Simulation summary

HSE06 hybrid DFT predicts that SrZnSnSe₄ (strontium zinc tin selenide) (space group Fdd2, orthorhombic) has a calculated least direct gap of 2.73 eV and a calculated band gap with spin-orbit coupling of 2.60 eV. Experimentally, SrZnSnSe4 (orthorhombic) has a band gap of 2.14 eV.

r2SCAN meta-GGA gives NaPd₃B (sodium palladium boride) (space group Pm3̄m, cubic) a net magnetic moment of 0.00 μB/atom.

r2SCAN meta-GGA gives the (110) face of BaSrAuSi₃ (barium strontium gold silicide) (space group Fmmm, orthorhombic) a surface energy of 0.80 J/m2.

r2SCAN meta-GGA gives AlHf₃N₂ (aluminum hafnium nitride) (space group P6₃/mmc, hexagonal) a bulk modulus of 193 GPa.

r2SCAN meta-GGA gives Fe3GaSi2 (space group P212121) a formation energy of -0.16 eV/atom.

a fit to the RPA's screening (on r2SCAN's bands) gives MgTe (magnesium telluride) (space group F4̄3m, cubic) an inverse range of the screening of 1.09 Å⁻¹.

HSE06 hybrid DFT predicts that V₃MoO₆ (vanadium molybdenum oxide) (space group R3, rhombohedral) has a calculated least direct gap of 1.81 eV and a calculated band gap with spin-orbit coupling of 1.53 eV.

r2SCAN meta-GGA gives Sc₃Ti₂N₄ (scandium titanium nitride) (space group C2/m, monoclinic) a net magnetic moment of 0.00 μB/atom.